First-principles data

Li2MgSiO4 (I-4) by DFT (r2SCAN) => density 2.64 g cm⁻³, energy relative to the most stable decomposition products 24 meV/atom, cohesive energy per atom 5.40 eV per atom
RbK2AlF6 (No. 225) by DFT (r2SCAN) => density 2.99 g cm⁻³, energy relative to the most stable decomposition products 74 meV/atom, cohesive energy per atom 4.49 eV per atom
CrO3 (No. 40) by r2SCAN+rVV10 => density 3.02 g cm⁻³, energy relative to the most stable decomposition products 43 meV/atom, cohesive energy per atom 4.73 eV per atom [expt.: density = 2.81 g/cm³ (orthorhombic), cohesive energy = 1733.6 kJ/mol (298 K)]
Ni2PdF6 (P42/mnm) by DFT (r2SCAN) => density 5.20 g cm⁻³, energy relative to the most stable decomposition products 13 meV/atom, cohesive energy per atom 4.04 eV per atom
CaCl2 (No. 225) by r2SCAN+rVV10 => density 2.49 g cm⁻³, energy relative to the most stable decomposition products 41 meV/atom, cohesive energy per atom 4.38 eV per atom [expt.: CaCl2 (Pnnm): cohesive energy = 1217.4 kJ/mol (298 K, standard enthalpy of atomisation); CaCl2 (hydrophilite, Pnnm): density = 2.2 g/cm³ (X-ray)]
HgSe (No. 194) by DFT (PBE) => density 9.33 g cm⁻³, energy relative to the most stable decomposition products 225 meV/atom, cohesive energy per atom 1.39 eV per atom, Fermi-level density of states 0.37 per eV per atom [expt.: HgSe (F-43m): cohesive energy = 1.82 eV per atom (298 K); HgSe (tiemannite, F-43m): density = 8.266 g/cm³]
Zn(OH)2·3H2O (C2) by r2SCAN+rVV10 => density 2.58 g cm⁻³, energy relative to the most stable decomposition products 23 meV/atom, cohesive energy per atom 3.60 eV per atom
Mn2ZnAl2P4 (No. 156) by r2SCAN+rVV10 => density 3.42 g cm⁻³, cohesive energy per atom 3.88 eV per atom
Cs2CoO3 (No. 12) by r2SCAN+U => density 4.69 g cm⁻³, energy relative to the most stable decomposition products 33 meV/atom
CeCoP (No. 194), no spin by DFT (r2SCAN) => density 7.43 g cm⁻³, cohesive energy per atom 5.10 eV per atom, Fermi-level density of states 0.46 per eV per atom
Bi2InO6 (No. 136) by DFT (r2SCAN) => density 8.28 g cm⁻³, energy relative to the most stable decomposition products 37 meV/atom, cohesive energy per atom 3.88 eV per atom, Fermi-level density of states 0.18 per eV per atom
Tl3TiTe5 (No. 193) by r2SCAN+rVV10 => density 7.68 g cm⁻³, energy relative to the most stable decomposition products 61 meV/atom, cohesive energy per atom 3.12 eV per atom, Fermi-level density of states 0.75 per eV per atom
Ti3Ni (Pm-3n) by DFT (PBE) => density 5.56 g cm⁻³, energy relative to the most stable decomposition products 29 meV/atom, cohesive energy per atom 5.35 eV per atom, Fermi-level density of states 1.50 per eV per atom
Cs2SeBr6 (No. 164) by optB86b-vdW => density 4.44 g cm⁻³
BrCl (No. 3) by r2SCAN+rVV10 => density 2.95 g cm⁻³, energy relative to the most stable decomposition products 140 meV/atom, cohesive energy per atom 1.39 eV per atom
CaLuCrO4 (Pc) by r2SCAN+U => density 6.48 g cm⁻³
LiMn3CrO8 (No. 160) by DFT (r2SCAN) => density 4.38 g cm⁻³, energy relative to the most stable decomposition products 33 meV/atom, cohesive energy per atom 5.02 eV per atom
Rb2PbCr2O8 (No. 166) by r2SCAN+rVV10 => density 4.98 g cm⁻³, energy relative to the most stable decomposition products -12 meV/atom, cohesive energy per atom 4.71 eV per atom
CaSO4 (P213) by DFT (r2SCAN) => density 2.34 g cm⁻³, energy relative to the most stable decomposition products 125 meV/atom, cohesive energy per atom 5.00 eV per atom [expt.: CaSO4 (Cmcm): cohesive energy = 2887.8 kJ/mol, or 4.9883 eV per atom (298.15 K, enthalpy of atomisation at 298 K); CaSO4 (anhydrite, Cmcm): density = 3 g/cm³ (from specific gravity)]
BF3 (No. 167) by r2SCAN+D4 => density 2.26 g cm⁻³ [expt.: BF3 (phase not stated): density = 1.87 g/cm³ (143 K, solid, relative density)]
Sr2CdO3 (Pnma) by DFT (r2SCAN) => density 5.49 g cm⁻³, energy relative to the most stable decomposition products 128 meV/atom, cohesive energy per atom 4.48 eV per atom
LuHSe (No. 187) by DFT (r2SCAN) => density 9.07 g cm⁻³, energy relative to the most stable decomposition products -84 meV/atom
Ge3O4F4 (P21) by r2SCAN+rVV10 => density 4.95 g cm⁻³, energy relative to the most stable decomposition products 18 meV/atom, cohesive energy per atom 4.66 eV per atom
MgFe2P2 (No. 57) by DFT (PBEsol) => density 5.56 g cm⁻³, Fermi-level density of states 0.50 per eV per atom